A C atom (bonded to 2 O, and to N of the surface) of intact adsorbed CO2 on bare (10-10) face of AlN (1.08 nm⁻² coverage) was studied in PBEsol ΔSCF on r2SCAN+rVV10 geometries (remark: its lab check passed, but had no case like this; less sure, as electrons probably drifted into a level that the hole pulls down), where its C 1s core-electron binding energy (CEBE) from the adsorbate-free substrate's vacuum level on a scale anchored to one measured line equals 294.03 eV.